Relaxed structures from a DFT study of P substituting for Co at the Σ11 (113)[1-10] symmetric tilt grain boundary in fluorite CoSi2

They can include metastable forms and reference structures, such as a clean host or a free molecule. Learned potentials proposed many of the starting structures, and made any amorphous part.

A slab (59 Co, 1 P and 120 Si atoms, net moment 0.6 μB), relaxed in r2SCAN with the first 26 atoms held:
180
Lattice="9.3966 6.233 0 -5.638 6.233 0 0 0 36.9" pbc="T T F"
Si 1.898 6.158 16.86
Si 3.777 12.391 16.86
Si -1.894 6.297 16.988
Si 5.623 6.297 16.988
Co -0.006 2.196 17.152
Co 1.874 8.429 17.152
Si -3.769 4.502 17.34
Si 3.748 4.502 17.34
Si -0.004 4.662 17.339
Si 1.875 10.895 17.339
Co -3.834 6.801 18.39
Co 3.683 6.801 18.39
Co 0.057 6.857 18.439
Co 7.574 6.857 18.439
Si -1.757 2.994 18.504
Si 1.75 2.966 18.503
Si 0.123 9.226 18.504
Si 3.63 9.199 18.503
Si -3.775 4.689 19.567
Si 3.742 4.689 19.567
Si 0.009 4.753 19.599
Si 1.889 10.986 19.599
Si -1.894 6.41 19.857
Si 5.624 6.41 19.857
Si 0.006 0.122 19.954
Si 1.886 6.355 19.954
Si -0.045 3.308 6.503
Si 1.834 9.542 6.502
Co 0.043 5.593 6.835
Co 7.561 5.593 6.836
Si 0.108 7.901 7.226
Si 7.625 7.901 7.226
Si 1.733 1.738 7.258
Si 3.613 7.971 7.258
Si -1.783 6.137 7.972
Si 5.734 6.137 7.972
Si -5.604 6.228 7.971
Si 1.913 6.228 7.971
Co -1.922 8.365 8.243
Co 5.595 8.365 8.242
Co -0.018 2.238 8.616
Co 1.861 8.47 8.614
Si -3.781 4.382 8.698
Si 3.736 4.382 8.699
Si 0.026 4.478 8.771
Si 1.906 10.711 8.77
Si -1.976 2.723 9.588
Si 1.931 2.735 9.623
Si -0.096 8.956 9.588
Si 3.81 8.967 9.623
Co -1.923 5.004 9.905
Co 1.917 5.004 9.946
Co 5.595 5.004 9.905
Co 3.797 11.237 9.945
Si -1.896 7.276 10.334
Si 5.621 7.276 10.334
Si -0.006 0.995 10.457
Si 1.873 7.229 10.456
Si -0.017 5.571 11.12
Si 7.501 5.571 11.12
Si -3.75 5.572 11.176
Si 3.768 5.572 11.176
Co 1.9 1.593 11.616
Co -0.039 7.819 11.599
Co 3.779 7.826 11.616
Co 7.478 7.819 11.598
Si -1.896 3.874 11.955
Si 1.89 3.88 11.966
Si 5.622 3.874 11.955
Si 3.769 10.113 11.966
Si -0.013 2.161 12.794
Si -1.883 8.397 12.834
Si 1.866 8.394 12.794
Si 5.634 8.397 12.834
Co -0.008 4.467 13.11
Co 1.871 10.7 13.11
Co -3.758 4.453 13.177
Co 3.759 4.453 13.177
Si -3.767 6.715 13.621
Si 0 6.716 13.613
Si 3.751 6.715 13.621
Si 7.517 6.716 13.613
Si -1.875 5.024 14.346
Si 1.865 5.026 14.338
Si 5.642 5.025 14.346
Si 3.744 11.259 14.338
Co -0.007 1.048 14.874
Co -1.88 7.261 14.885
Co 1.873 7.282 14.875
Co 5.638 7.261 14.885
Si 3.762 3.315 15.136
Si -0.011 3.358 15.059
Si 5.642 9.548 15.135
Si 1.868 9.591 15.059
Si 1.946 1.595 16.057
Si 3.825 7.828 16.056
Si 7.436 7.85 16.076
Si -0.082 7.85 16.075
Co -1.856 3.929 16.399
Co 1.845 3.88 16.38
Co 5.661 3.929 16.399
Co 3.724 10.113 16.38
Co 1.868 4.015 20.518
Co -1.876 4.077 20.499
Co 5.64 4.078 20.499
Co 3.748 10.25 20.518
Si 1.876 1.737 20.763
Si -0.007 7.999 20.757
Si 3.762 7.971 20.756
Si 7.514 7.998 20.759
Si -0.012 3.448 21.745
Si 3.763 3.457 21.744
Si 1.867 9.689 21.749
Si 5.643 9.689 21.742
Co -1.884 7.413 21.931
Co 1.879 7.413 21.94
Co 5.639 7.412 21.931
Co -0.004 1.177 21.959
Si -1.888 5.168 22.522
Si 1.88 5.16 22.515
Si 5.631 5.168 22.521
Si 3.753 11.393 22.513
Si 3.76 6.841 23.195
Si -3.757 6.852 23.224
Si -0.003 6.85 23.204
Si 7.51 6.859 23.226
Co -3.767 4.588 23.718
Co 0.002 4.592 23.7
Co 3.755 4.592 23.723
Co 1.872 10.837 23.714
Si -0.01 2.299 24.031
Si -1.892 8.524 24.027
Si 1.879 8.533 24.001
Si 5.634 8.517 24.028
Si -1.873 4.005 24.876
Si 1.87 4.008 24.909
Si 5.635 4.026 24.902
Si 3.749 10.24 24.882
Co 1.847 1.724 25.248
Co 3.732 7.927 25.206
Co 0.024 7.967 25.201
Co 7.525 7.96 25.255
Si -3.767 5.709 25.701
Si 0.019 5.723 25.677
Si 3.737 5.691 25.729
Si 7.525 5.712 25.705
Si -1.865 7.38 26.375
Si 5.62 7.399 26.43
Si -0.007 1.171 26.511
Si 1.86 7.404 26.491
Co -1.827 5.132 26.89
Co 1.835 5.138 26.949
Co 5.65 5.165 26.945
Co 3.735 11.362 26.935
Si 3.717 9.063 27.141
Si 0.032 9.092 27.196
Si -1.874 2.858 27.259
Si 1.825 2.85 27.287
Si -3.683 4.628 28.028
Si 3.739 4.559 28.103
Si -0.011 4.527 28.158
Si 1.808 10.809 28.15
Co -1.849 8.522 28.285
Co 5.554 8.601 28.358
Co 1.892 8.58 28.513
Co -0.044 2.25 28.595
Si 0.015 0.038 28.92
Si -1.906 6.32 28.852
Si 1.918 6.302 28.899
Si 5.612 6.349 28.908
Co 3.782 10.198 29.215
Si 2.004 1.792 29.648
Si 7.383 8.043 29.583
Si -0.036 8.13 29.602
Si 3.725 7.914 29.691
Co -3.775 5.723 29.983
Co 3.793 5.676 30.053
P 0.003 5.842 30.231
Si 3.759 3.387 30.381
Si 5.782 9.757 30.391

A slab (59 Co, 1 P and 120 Si atoms, net moment 1.3 μB), relaxed in r2SCAN with the first 26 atoms held:
180
Lattice="9.3966 6.233 0 -5.638 6.233 0 0 0 36.9" pbc="T T F"
Si 1.898 6.158 16.86
Si 3.777 12.391 16.86
Si -1.894 6.297 16.988
Si 5.623 6.297 16.988
Co -0.006 2.196 17.152
Co 1.874 8.429 17.152
Si -3.769 4.502 17.34
Si 3.748 4.502 17.34
Si -0.004 4.662 17.339
Si 1.875 10.895 17.339
Co -3.834 6.801 18.39
Co 3.683 6.801 18.39
Co 0.057 6.857 18.439
Co 7.574 6.857 18.439
Si -1.757 2.994 18.504
Si 1.75 2.966 18.503
Si 0.123 9.226 18.504
Si 3.63 9.199 18.503
Si -3.775 4.689 19.567
Si 3.742 4.689 19.567
Si 0.009 4.753 19.599
Si 1.889 10.986 19.599
Si -1.894 6.41 19.857
Si 5.624 6.41 19.857
Si 0.006 0.122 19.954
Si 1.886 6.355 19.954
Si -0.045 3.308 6.502
Si 1.834 9.542 6.502
Co 0.043 5.592 6.835
Co 7.56 5.593 6.836
Si 0.108 7.9 7.225
Si 7.625 7.9 7.226
Si 1.734 1.738 7.258
Si 3.613 7.971 7.258
Si -1.783 6.137 7.972
Si 5.733 6.136 7.973
Si -5.604 6.227 7.971
Si 1.913 6.227 7.971
Co -1.922 8.365 8.243
Co 5.595 8.365 8.243
Co -0.018 2.236 8.614
Co 1.861 8.47 8.614
Si -3.781 4.382 8.699
Si 3.737 4.383 8.698
Si 0.026 4.477 8.771
Si 1.905 10.71 8.771
Si -1.975 2.723 9.588
Si 1.931 2.735 9.623
Si -0.096 8.956 9.588
Si 3.809 8.967 9.624
Co -1.923 5.004 9.905
Co 1.918 5.004 9.946
Co 5.595 5.003 9.906
Co 3.797 11.236 9.946
Si -1.896 7.276 10.334
Si 5.621 7.275 10.334
Si -0.006 0.996 10.456
Si 1.874 7.229 10.456
Si -0.017 5.571 11.12
Si 7.501 5.571 11.121
Si -3.75 5.572 11.176
Si 3.768 5.572 11.176
Co 1.9 1.593 11.616
Co -0.039 7.819 11.599
Co 3.779 7.826 11.616
Co 7.479 7.819 11.599
Si -1.896 3.874 11.955
Si 1.89 3.88 11.966
Si 5.622 3.873 11.956
Si 3.769 10.113 11.966
Si -0.013 2.16 12.794
Si -1.883 8.397 12.834
Si 1.866 8.393 12.794
Si 5.635 8.397 12.834
Co -0.008 4.467 13.11
Co 1.872 10.7 13.111
Co -3.758 4.452 13.177
Co 3.759 4.452 13.177
Si -3.766 6.714 13.62
Si 0 6.715 13.613
Si 3.751 6.714 13.621
Si 7.517 6.715 13.613
Si -1.875 5.024 14.346
Si 1.865 5.026 14.338
Si 5.642 5.024 14.346
Si 3.744 11.259 14.339
Co -0.006 1.048 14.874
Co -1.88 7.261 14.885
Co 1.873 7.281 14.874
Co 5.638 7.261 14.885
Si 3.762 3.315 15.136
Si -0.011 3.358 15.059
Si 5.642 9.548 15.136
Si 1.868 9.59 15.059
Si 1.946 1.596 16.056
Si 3.825 7.828 16.057
Si -0.081 7.85 16.075
Si 7.436 7.85 16.074
Co -1.856 3.929 16.4
Co 1.845 3.88 16.381
Co 5.661 3.929 16.4
Co 3.724 10.113 16.381
Co 1.869 4.015 20.519
Co -1.879 4.075 20.497
Co 5.644 4.083 20.506
Co 3.747 10.252 20.52
Si 1.876 1.739 20.756
Si 0.006 8.003 20.757
Si 3.758 7.972 20.759
Si 7.501 7.998 20.753
Si -0.015 3.446 21.732
Si 3.767 3.464 21.743
Si 1.87 9.699 21.771
Si 5.638 9.69 21.75
Co -0.016 1.171 21.943
Co -1.872 7.412 21.915
Co 5.628 7.409 21.931
Co 1.888 7.418 21.962
Si -1.893 5.165 22.516
Si 1.882 5.169 22.506
Si 5.643 5.169 22.538
Si 3.753 11.387 22.522
Si -3.753 6.831 23.147
Si 0.001 6.855 23.206
Si 7.497 6.85 23.208
Si 3.762 6.87 23.252
Co -3.772 4.589 23.739
Co -0.007 4.595 23.689
Co 3.758 4.609 23.73
Co 1.893 10.836 23.758
Si -0.025 2.297 23.992
Si -1.863 8.529 24
Si 1.887 8.533 24.034
Si 5.612 8.52 24.024
Si -1.872 3.996 24.884
Si 1.869 4.005 24.865
Si 5.634 4.014 24.897
Si 3.759 10.299 24.978
Co 1.881 1.684 25.131
Co 7.48 7.948 25.22
Co 0.016 7.968 25.224
Co 3.748 8 25.299
Si -3.727 5.683 25.719
Si 0.01 5.727 25.653
Si 3.714 5.728 25.718
Si 7.522 5.696 25.757
Si 0.001 1.137 26.276
Si -1.885 7.348 26.381
Si 1.854 7.415 26.5
Si 5.636 7.419 26.497
Co -1.771 5.069 26.949
Co 5.607 5.144 26.924
Co 1.802 5.134 26.959
Si 1.83 2.851 27.088
Co 3.778 11.492 27.114
Si -1.806 2.767 27.241
Si -0.063 9.073 27.242
Si 3.768 9.083 27.254
Si -3.65 4.536 28.02
Si 3.717 4.558 28.091
Si 0.015 4.358 28.152
Si 1.769 10.811 28.194
Co 0.15 1.943 28.33
Co -2.042 8.543 28.274
Co 1.823 8.557 28.514
Co 5.71 8.553 28.583
Si -1.919 6.323 28.874
Si 1.946 6.318 28.862
Si 5.52 6.297 28.859
Co 3.786 10.136 29.259
Si 8.848 6.164 29.459
Si -0.166 7.967 29.555
Si 3.703 7.908 29.713
Si 7.624 8.165 29.706
Co -3.992 5.891 29.769
Si 1.932 1.91 29.981
Co 3.747 5.666 30.046
P 0.005 3.344 30.23
Si 3.827 3.37 30.375
Si 5.752 10.024 30.469

A slab (59 Co, 1 P and 120 Si atoms, net moment 1.9 μB), relaxed in r2SCAN with the first 26 atoms held:
180
Lattice="9.3966 6.233 0 -5.638 6.233 0 0 0 36.9" pbc="T T F"
Si 1.898 6.158 16.86
Si 3.777 12.391 16.86
Si -1.894 6.297 16.988
Si 5.623 6.297 16.988
Co -0.006 2.196 17.152
Co 1.874 8.429 17.152
Si -3.769 4.502 17.34
Si 3.748 4.502 17.34
Si -0.004 4.662 17.339
Si 1.875 10.895 17.339
Co -3.834 6.801 18.39
Co 3.683 6.801 18.39
Co 0.057 6.857 18.439
Co 7.574 6.857 18.439
Si -1.757 2.994 18.504
Si 1.75 2.966 18.503
Si 0.123 9.226 18.504
Si 3.63 9.199 18.503
Si -3.775 4.689 19.567
Si 3.742 4.689 19.567
Si 0.009 4.753 19.599
Si 1.889 10.986 19.599
Si -1.894 6.41 19.857
Si 5.624 6.41 19.857
Si 0.006 0.122 19.954
Si 1.886 6.355 19.954
Si 1.802 9.329 6.317
Si 0.044 3.436 6.462
P -3.884 5.813 6.591
Co 0.074 5.704 6.891
Si 1.86 1.872 7.181
Si 7.577 8.234 7.208
Si 0.073 7.999 7.323
Si 3.528 7.982 7.288
Si -1.89 6.194 7.926
Si -0.025 0.038 7.993
Si 5.527 6.116 8.012
Si 1.869 11.004 8.036
Si 1.887 6.46 8.059
Co 5.604 8.321 8.226
Co -1.92 8.444 8.367
Co -0.02 2.211 8.494
Si -3.793 4.392 8.691
Si 3.825 4.446 8.733
Co 1.844 8.855 8.746
Si -0.003 4.484 8.774
Si -1.939 2.745 9.612
Si 1.875 2.765 9.624
Si 3.889 8.907 9.633
Si -0.157 8.919 9.69
Co 3.619 11.142 9.847
Co 5.868 4.904 9.919
Co -1.958 5.026 9.899
Co 1.961 5.075 9.885
Si 5.691 7.227 10.335
Si -0.021 1.002 10.399
Si -1.928 7.27 10.368
Si 1.871 7.302 10.46
Si -3.846 5.544 11.107
Si 3.871 5.529 11.112
Si -0.017 5.567 11.091
Si 7.56 5.625 11.212
Co 1.849 1.581 11.597
Co -0.044 7.788 11.65
Co 3.824 7.772 11.6
Co 7.501 7.854 11.62
Si -1.897 3.909 11.945
Si 1.888 3.888 11.928
Si 5.636 3.844 11.999
Si 3.77 10.082 11.952
Si -0.012 2.173 12.806
Si -1.917 8.38 12.825
Si 1.898 8.366 12.803
Si 5.644 8.4 12.834
Co -3.776 4.462 13.149
Co 0.005 4.474 13.099
Co 3.761 4.45 13.144
Co 1.89 10.676 13.128
Si -3.774 6.718 13.61
Si -0.003 6.706 13.644
Si 3.76 6.702 13.627
Si 7.523 6.713 13.617
Si -1.883 5.028 14.331
Si 1.877 5.021 14.33
Si 5.645 5.02 14.348
Si 3.752 11.262 14.347
Co -0.005 1.047 14.879
Co -1.888 7.266 14.89
Co 1.878 7.272 14.879
Co 5.642 7.261 14.883
Si 3.759 3.32 15.123
Si -0.012 3.361 15.054
Si 1.874 9.579 15.071
Si 5.642 9.554 15.125
Si 1.945 1.595 16.064
Si -0.085 7.85 16.08
Si 3.829 7.828 16.059
Si 7.436 7.853 16.079
Co -1.856 3.934 16.392
Co 1.845 3.881 16.377
Co 5.659 3.928 16.397
Co 3.727 10.112 16.383
Co 1.869 4.015 20.517
Co -1.876 4.079 20.498
Co 5.641 4.078 20.498
Co 3.748 10.249 20.517
Si 1.879 1.738 20.76
Si -0.005 7.999 20.758
Si 3.758 7.971 20.759
Si 7.511 8 20.759
Si -0.013 3.453 21.745
Si 3.764 3.459 21.744
Si 1.866 9.686 21.745
Si 5.643 9.692 21.744
Co -0.004 1.18 21.95
Co -1.881 7.415 21.93
Co 1.876 7.413 21.95
Co 5.636 7.415 21.93
Si -1.887 5.171 22.52
Si 1.877 5.164 22.509
Si 5.63 5.171 22.52
Si 3.756 11.397 22.509
Si -3.758 6.849 23.203
Si 3.76 6.849 23.204
Si -0.006 6.861 23.221
Si 7.51 6.861 23.22
Co -3.765 4.593 23.724
Co -0.001 4.601 23.704
Co 3.752 4.593 23.724
Co 1.878 10.835 23.704
Si -0.01 2.302 24.013
Si -1.891 8.521 24.029
Si 1.87 8.535 24.013
Si 5.626 8.521 24.029
Si -1.874 4.028 24.89
Si 1.869 4.009 24.887
Si 5.643 4.027 24.889
Si 3.748 10.242 24.887
Co 1.844 1.705 25.224
Co 3.723 7.938 25.224
Co 0.012 7.976 25.238
Co 7.529 7.976 25.238
Si -3.77 5.705 25.711
Si 0.033 5.728 25.675
Si 3.747 5.705 25.711
Si 7.55 5.729 25.675
Si -1.886 7.408 26.418
Si 5.632 7.407 26.418
Si -0.024 1.167 26.505
Si 1.855 7.4 26.505
Co 1.842 5.126 26.946
Co -1.815 5.177 26.904
Co 5.702 5.177 26.904
Co 3.721 11.359 26.946
Si 1.808 2.824 27.175
Si -1.876 2.875 27.232
Si 0.004 9.108 27.232
Si 3.688 9.057 27.175
Si -3.681 4.612 28.012
Si 3.836 4.613 28.012
Si -0.068 4.551 28.167
Si 1.812 10.784 28.167
Co -1.944 8.599 28.337
Co 5.573 8.599 28.337
Co -0.043 2.299 28.575
Co 1.837 8.532 28.575
Si 0.01 0.061 28.933
Si -1.862 6.331 28.938
Si 1.89 6.294 28.933
Si 5.656 6.331 28.938
Co 1.913 3.967 29.229
Co 3.792 10.2 29.229
Si 1.911 1.695 29.65
Si 3.791 7.928 29.65
Si -0.124 8.047 29.569
Si 7.393 8.047 29.569
Co -3.761 5.688 29.964
Co 3.756 5.687 29.964
Si 3.923 3.505 30.415
Si 5.802 9.738 30.415

A slab (60 Co and 120 Si atoms, net moment 2.6 μB), relaxed in r2SCAN with the first 26 atoms held:
180
Lattice="9.3966 6.233 0 -5.638 6.233 0 0 0 36.9" pbc="T T F"
Si 1.898 6.158 16.86
Si 3.777 12.391 16.86
Si -1.894 6.297 16.988
Si 5.623 6.297 16.988
Co -0.006 2.196 17.152
Co 1.874 8.429 17.152
Si -3.769 4.502 17.34
Si 3.748 4.502 17.34
Si -0.004 4.662 17.339
Si 1.875 10.895 17.339
Co -3.834 6.801 18.39
Co 3.683 6.801 18.39
Co 0.057 6.857 18.439
Co 7.574 6.857 18.439
Si -1.757 2.994 18.504
Si 1.75 2.966 18.503
Si 0.123 9.226 18.504
Si 3.63 9.199 18.503
Si -3.775 4.689 19.567
Si 3.742 4.689 19.567
Si 0.009 4.753 19.599
Si 1.889 10.986 19.599
Si -1.894 6.41 19.857
Si 5.624 6.41 19.857
Si 0.006 0.122 19.954
Si 1.886 6.355 19.954
Si 1.825 9.413 6.326
Si -0.135 3.498 6.519
Co 0.056 5.756 6.927
Co -3.647 6.05 6.88
Si 1.646 2.043 7.173
Si 0.119 8.049 7.297
Si 3.504 8.011 7.299
Si 7.609 8.108 7.251
Si -0.027 0.174 7.938
Si 5.485 6.096 7.979
Si -1.78 6.085 8.084
Si 1.893 6.463 8.059
Si 1.883 11.067 8.058
Co -1.989 8.35 8.243
Co 5.57 8.297 8.229
Si -3.754 4.435 8.638
Co -0.074 2.358 8.669
Si 3.799 4.401 8.672
Si 0.061 4.568 8.823
Co 1.82 8.909 8.753
Si -2.058 2.748 9.62
Si 1.913 2.796 9.616
Si -0.22 8.908 9.629
Si 3.886 8.934 9.624
Co 3.602 11.163 9.806
Co 5.818 4.88 9.901
Co 2.001 5.098 9.907
Co -1.904 4.987 10.019
Si 5.664 7.204 10.327
Si -0.029 0.971 10.411
Si -1.935 7.257 10.367
Si 1.879 7.329 10.454
Si -3.852 5.537 11.095
Si 3.881 5.537 11.127
Si 0.032 5.582 11.147
Si 7.532 5.6 11.185
Co 1.853 1.585 11.58
Co -0.057 7.817 11.618
Co 3.821 7.793 11.597
Co 7.483 7.829 11.615
Si 1.899 3.896 11.94
Si 3.762 10.1 11.936
Si -1.891 3.867 12.009
Si 5.635 3.854 11.994
Si -0.018 2.163 12.805
Si -1.916 8.391 12.826
Si 1.888 8.375 12.798
Si 5.638 8.403 12.839
Co -3.785 4.469 13.148
Co 0.017 4.461 13.126
Co 1.888 10.682 13.123
Co 3.766 4.456 13.153
Si -3.776 6.72 13.606
Si -0.001 6.708 13.621
Si 3.758 6.71 13.62
Si 7.52 6.708 13.621
Si -1.883 5.028 14.338
Si 1.883 5.026 14.339
Si 3.746 11.261 14.349
Si 5.647 5.022 14.353
Co -0.006 1.045 14.876
Co -1.886 7.266 14.88
Co 1.872 7.277 14.873
Co 5.641 7.264 14.883
Si 3.763 3.32 15.127
Si -0.009 3.354 15.066
Si 1.872 9.583 15.068
Si 5.639 9.556 15.126
Si 1.946 1.594 16.061
Si -0.086 7.849 16.078
Si 3.826 7.829 16.057
Si 7.435 7.851 16.081
Co -1.858 3.933 16.392
Co 1.847 3.879 16.38
Co 5.66 3.927 16.399
Co 3.726 10.111 16.384
Co 1.869 4.015 20.517
Co -1.876 4.079 20.498
Co 5.641 4.078 20.498
Co 3.748 10.249 20.518
Si 1.879 1.738 20.759
Si -0.006 7.999 20.757
Si 3.758 7.971 20.759
Si 7.512 8 20.758
Si -0.013 3.453 21.745
Si 3.764 3.459 21.744
Si 1.867 9.686 21.745
Si 5.644 9.693 21.744
Co -0.003 1.18 21.95
Co -1.881 7.415 21.93
Co 1.876 7.414 21.95
Co 5.636 7.415 21.93
Si -1.887 5.171 22.52
Si 1.877 5.164 22.509
Si 5.63 5.171 22.52
Si 3.756 11.397 22.509
Si -3.757 6.849 23.203
Si 3.76 6.849 23.203
Si -0.006 6.862 23.221
Si 7.511 6.862 23.22
Co -3.765 4.593 23.724
Co -0.001 4.602 23.704
Co 3.752 4.594 23.724
Co 1.878 10.835 23.704
Si -0.01 2.302 24.013
Si -1.891 8.521 24.029
Si 1.87 8.535 24.013
Si 5.626 8.521 24.029
Si -1.874 4.028 24.89
Si 1.869 4.009 24.887
Si 5.643 4.027 24.889
Si 3.748 10.243 24.887
Co 1.844 1.705 25.224
Co 3.723 7.938 25.224
Co 0.012 7.976 25.238
Co 7.529 7.976 25.238
Si -3.77 5.705 25.711
Si 0.033 5.729 25.675
Si 3.747 5.705 25.711
Si 7.55 5.729 25.675
Si -1.886 7.408 26.418
Si 5.631 7.407 26.418
Si -0.024 1.167 26.505
Si 1.855 7.4 26.505
Co 1.842 5.126 26.946
Co -1.815 5.177 26.904
Co 5.702 5.177 26.904
Co 3.721 11.359 26.946
Si 1.808 2.824 27.175
Si -1.876 2.875 27.232
Si 0.004 9.108 27.232
Si 3.688 9.057 27.175
Si -3.681 4.613 28.012
Si 3.836 4.612 28.012
Si -0.068 4.551 28.167
Si 1.812 10.784 28.167
Co -1.944 8.599 28.337
Co 5.573 8.599 28.337
Co -0.043 2.299 28.575
Co 1.837 8.533 28.576
Si 0.011 0.061 28.933
Si -1.861 6.331 28.938
Si 1.89 6.294 28.933
Si 5.656 6.331 28.937
Co 1.913 3.967 29.229
Co 3.792 10.2 29.229
Si 1.911 1.695 29.65
Si -0.124 8.046 29.569
Si 7.393 8.047 29.569
Si 3.791 7.928 29.65
Co -3.761 5.688 29.964
Co 3.756 5.688 29.963
Si 3.923 3.505 30.415
Si 5.801 9.738 30.415

A slab (59 Co, 1 P and 120 Si atoms, net moment 0.7 μB), relaxed in r2SCAN with the first 26 atoms held:
180
Lattice="9.3966 6.233 0 -5.638 6.233 0 0 0 36.9" pbc="T T F"
Si 1.898 6.158 16.86
Si 3.777 12.391 16.86
Si -1.894 6.297 16.988
Si 5.623 6.297 16.988
Co -0.006 2.196 17.152
Co 1.874 8.429 17.152
Si -3.769 4.502 17.34
Si 3.748 4.502 17.34
Si -0.004 4.662 17.339
Si 1.875 10.895 17.339
Co -3.834 6.801 18.39
Co 3.683 6.801 18.39
Co 0.057 6.857 18.439
Co 7.574 6.857 18.439
Si -1.757 2.994 18.504
Si 1.75 2.966 18.503
Si 0.123 9.226 18.504
Si 3.63 9.199 18.503
Si -3.775 4.689 19.567
Si 3.742 4.689 19.567
Si 0.009 4.753 19.599
Si 1.889 10.986 19.599
Si -1.894 6.41 19.857
Si 5.624 6.41 19.857
Si 0.006 0.122 19.954
Si 1.886 6.355 19.954
Si 0.788 3.365 6.479
P 2.699 4.931 6.454
Si 1.782 9.478 6.461
Co 0.254 5.515 6.806
Co 7.545 5.484 6.861
Si 3.673 8.128 7.234
Si 1.883 1.398 7.297
Si 7.561 7.717 7.316
Si 0.119 7.819 7.255
Si -1.673 6.073 7.81
Si 3.794 12.351 7.942
Si 5.746 6.123 7.98
Si 1.879 6.216 8.142
Co 5.617 8.368 8.262
Co 0.024 2.198 8.375
Co -1.847 8.27 8.356
Si 3.637 4.327 8.643
Co 1.928 8.381 8.58
Si -3.789 4.359 8.738
Si 0.042 4.422 8.789
Si 1.876 10.623 8.807
Si -1.886 2.724 9.54
Si 1.923 2.717 9.589
Si -0.031 8.942 9.601
Si 3.804 8.974 9.661
Co -1.905 5.014 9.838
Co 5.517 4.993 9.869
Co 1.897 4.995 10.029
Co 3.779 11.25 9.959
Si 5.618 7.273 10.338
Si -0.004 1.033 10.371
Si -1.877 7.254 10.387
Si 1.885 7.25 10.521
Si -0.031 5.574 11.137
Si 7.469 5.575 11.097
Si -3.741 5.568 11.152
Si 3.753 5.578 11.216
Co 1.882 1.592 11.59
Co -0.032 7.825 11.625
Co 3.793 7.833 11.645
Co 7.499 7.832 11.554
Si -1.894 3.885 11.921
Si 5.606 3.881 11.946
Si 1.89 3.854 12.007
Si 3.77 10.118 11.97
Si -0.018 2.159 12.78
Si -1.893 8.395 12.831
Si 1.871 8.403 12.81
Si 5.661 8.399 12.827
Co -0.022 4.462 13.12
Co 1.865 10.71 13.097
Co 3.761 4.448 13.208
Co -3.75 4.455 13.163
Si -3.772 6.717 13.601
Si -0.003 6.714 13.624
Si 3.756 6.712 13.634
Si 7.521 6.728 13.588
Si -1.88 5.023 14.349
Si 1.857 5.025 14.345
Si 5.647 5.03 14.349
Si 3.746 11.261 14.329
Co -0.007 1.047 14.87
Co -1.89 7.258 14.883
Co 1.873 7.283 14.88
Co 5.647 7.264 14.884
Si 3.761 3.306 15.148
Si -0.014 3.353 15.061
Si 1.87 9.597 15.057
Si 5.644 9.552 15.127
Si 1.941 1.592 16.058
Si -0.085 7.848 16.075
Si 3.829 7.83 16.057
Si 7.44 7.85 16.075
Co -1.856 3.928 16.402
Co 1.844 3.879 16.384
Co 5.663 3.927 16.4
Co 3.725 10.115 16.375
Co 1.869 4.016 20.518
Co -1.877 4.077 20.499
Co 5.641 4.078 20.5
Co 3.748 10.25 20.517
Si 1.877 1.738 20.763
Si -0.006 8 20.758
Si 3.759 7.971 20.758
Si 7.512 7.999 20.759
Si -0.013 3.452 21.746
Si 3.763 3.46 21.745
Si 1.868 9.688 21.746
Si 5.643 9.691 21.742
Co -1.882 7.416 21.932
Co 1.878 7.413 21.946
Co 5.636 7.414 21.93
Co -0.005 1.179 21.952
Si -1.888 5.171 22.518
Si 1.879 5.162 22.513
Si 5.631 5.171 22.522
Si 3.752 11.396 22.51
Si 3.761 6.847 23.204
Si -3.758 6.853 23.214
Si -0.004 6.856 23.212
Si 7.508 6.859 23.221
Co -3.769 4.593 23.718
Co 0.001 4.597 23.702
Co 3.755 4.596 23.728
Co 1.875 10.835 23.711
Si -0.012 2.299 24.017
Si -1.893 8.526 24.029
Si 1.878 8.535 24.005
Si 5.628 8.52 24.028
Si -1.876 4.011 24.872
Si 1.87 4.006 24.896
Si 5.64 4.032 24.899
Si 3.748 10.243 24.886
Co 1.838 1.721 25.239
Co 3.727 7.936 25.221
Co 0.022 7.978 25.221
Co 7.526 7.964 25.242
Si -3.779 5.711 25.701
Si 0.025 5.726 25.675
Si 3.752 5.698 25.726
Si 7.535 5.72 25.691
Si -1.884 7.371 26.369
Si 5.628 7.407 26.43
Si -0.018 1.169 26.506
Si 1.861 7.41 26.499
Co -1.828 5.147 26.869
Co 1.844 5.14 26.941
Co 5.678 5.173 26.937
Co 3.721 11.358 26.945
Si -1.872 2.87 27.234
Si 0.043 9.112 27.217
Si 3.696 9.062 27.169
Si 1.803 2.852 27.259
Si -3.678 4.649 28.02
Si -0.021 4.527 28.138
Si 3.772 4.563 28.075
Co -1.882 8.547 28.249
Si 1.809 10.783 28.174
Co 5.571 8.631 28.34
Co -0.056 2.276 28.58
Co 1.873 8.532 28.578
Si 0.041 0.058 28.93
Si -1.825 6.307 28.913
Si 1.963 6.281 28.868
Si 5.641 6.37 28.907
Co 3.788 10.21 29.233
Si 1.985 1.792 29.608
Si -0.109 8.09 29.56
Si 7.387 8.058 29.579
Si 3.789 7.93 29.684
Co -3.73 5.727 29.964
Co 3.786 5.678 30.02
Si 3.726 3.405 30.361
Si 5.817 9.773 30.393
